PbI2, free-standing 2D crystal, parallel-stacked bilayer with I directly above non-interfacial I; LDA; ionization energy 6.28 eV
WSSe, free-standing 2D crystal, 2L, parallel, top-layer S over bottom-layer Se; PBE+D3(BJ) (remark: doubtful); ionization energy 4.36 eV
WTe2, free-standing 2D crystal, bilayer, 180° twist, Te above a hollow site; r2SCAN; ionization energy 4.81 eV
Sb2Se2Te, sheet, two layers, parallel, Se over Te; HSE06; ionization energy 5.54 eV
AsSbSe2Te, free-standing 2D crystal; PBE+D3 (remark: doubtful); ionization energy 5.26 eV
PtS2, free-standing 2D crystal, bilayer, 0° twist, S atop S; PBE; ionization energy 6.03 eV
GeSSe, sheet, two layers, parallel, Se over Ge; HSE03 (remark: doubtful: the step to a band edge, which was taken from another method's bands, may not hold here); ionization energy 6.08 eV
MoTe2, sheet; r2SCAN+rVV10; ionization energy 5.04 eV
MoSeTe, sheet, two layers, turned 180°, Te over Se; r2SCAN (remark: doubtful); ionization energy 5.69 eV
WS2, sheet, two layers, turned 180°, S over W; PBEsol; ionization energy 5.32 eV
GaS, sheet, two layers, parallel, S over S; vdW-DF-cx; ionization energy 6.17 eV
ordered In0.5Ga0.5S, free-standing 2D crystal, parallel-stacked bilayer with S in the hollow position; LDA (remark: doubtful); ionization energy 6.40 eV
Sb2SeTe2, free-standing 2D crystal, bilayer, 0° twist, Te atop Te; PBE+D3 (remark: doubtful); ionization energy 5.26 eV
PtSSe, free-standing 2D crystal; PBE (remark: doubtful); ionization energy 6.34 eV
InTe, sheet; PBE+D3; ionization energy 5.41 eV
BiSbSTe2, free-standing 2D crystal, 2L, parallel, top-layer Te over bottom-layer Sb; HSE06 (remark: doubtful); ionization energy 6.38 eV
WSeTe, free-standing 2D crystal, 2L, parallel, top-layer Te over bottom-layer W; PBE+D3(BJ) (remark: doubtful); ionization energy 5.24 eV
MoSe2, free-standing 2D crystal; LDA; ionization energy 5.57 eV
InSbSe2Te, free-standing 2D crystal, 2L, parallel, top-layer Te over bottom-layer In; r2SCAN (remark: doubtful); ionization energy 5.87 eV
BiSbSeTe2, sheet, two layers, parallel, Te over Sb; r2SCAN+D3(BJ) (remark: doubtful); ionization energy 5.08 eV
GeC, sheet; SCAN; ionization energy 5.03 eV
PbBr2, free-standing 2D crystal, bilayer, 0° twist, Br atop Br; HSE06@PBE; ionization energy 7.52 eV
BiSbSe2Te, sheet; PBE0@PBE; ionization energy 6.16 eV
Bi2Te2Se, free-standing 2D crystal, 2L, parallel, top-layer Te over bottom-layer Bi; rSCAN; ionization energy 5.33 eV